## Pt2GeSi (Pmn2_1, #31)
GGA-PBEsol results
atomic volume: 16 Å^3/atom

## In4Al4AsN7 (P3m1)
PET-OMat-S (machine-learned potential) results
atomic volume: 15 Å^3/atom